{"compound": "COOH on Co(0001)", "method": "rev-vdW-DF2", "minimum bond length from adsorbed-species oxygen to surface cobalt [Å]": 2.12, "minimum bond length from adsorbed-species carbon to surface cobalt [Å]": 1.85, "longest O-C bond length in the adsorbate [Å]": 1.33, "intra-adsorbate O–H bond length [Å]": 0.98}